HSE06 on r²SCAN geometries run on a-InGaZnO4 model prepared by cooling at 3 K/ps, O atom (bonded to 2 In, 1 Ga and 1 Zn; 2.97 Å from the defect) at an O vacancy holding one H (charge -1; as H on metal; the missing O was bonded to 2 In and 1 Ga; nearest metals Ga at 1.7 Å, In at 1.8 Å, In at 2.2 Å, Ga at 3.3 Å and Zn at 3.5 Å) (remark: such values missed their lab check; a learned potential made the glass; it may ionize in a larger cell; metals trap two of the electrons, and in HSE06 such forms are almost never as stable as charge +1; the sign means little, as η is near 1) finished: ¹⁷O quadrupole coupling constant (C_Q) = 2.68 MHz